Formula; Case; Method; Remark; Bader charge of the reacting Si atom at the transition state [e]; Bader charge of the reacting F atom at the transition state [e]; Bader charge of the reacting H atom at the transition state [e]; Bader charge of the reacting Cl atom at the transition state [e]
amorphous SiO2 with 4.1 F per nm²; ligand transfer F* + HCl → Cl* + HF, which hands Cl to a top Si atom (originally bonded to 3 O and 1 F), 1.45 nm² cell; r2SCAN+rVV10; one patch of a glass that a learned potential made; 3.31; -0.79; 0.58; -0.59